When tetragonal V2MoAu (#123) is calculated with DFT (r2SCAN), the density is 11.04 g/cm³, the mean distance to the nearest neighbour is 2.646 Å, the lattice constant a is 3.143 Å, the lattice constant c is 6.011 Å and the mean distance from the V site to its 14 nearest neighbours is 2.862 Å.